monoclinic HfO2 (P21/c, no. 14), (V_{O} + Sc_{Hf}) complex, charge 0, spin 1/2, on the O site with 3 Hf at a mean 2.08 Å, about C1 symmetry, nucleus: Hf with 7 O at 2.05 to 2.25 Å, 3.38 Å from the atom with the most spin by DD-PBE0 on HSE06 geometries (remark: hardly checked against measurements for such a metal; the orbital term is left out, and may be large; the isotropic part lacks core polarization) => A_iso(¹⁷⁷Hf) 16.3 MHz, ¹⁷⁷Hf dipolar HFC A_dip (A∥ = A_iso + 2A_dip) 0.43 MHz